DFT results

| Formula | Space group | Case | Method | DOS within ~0.4 eV of E_F [states/eV per atom] |
|---|---|---|---|---|
| Ti2MgZnGa2 | P-6m2, #187 | (1+1) SL | WC | 0.586 |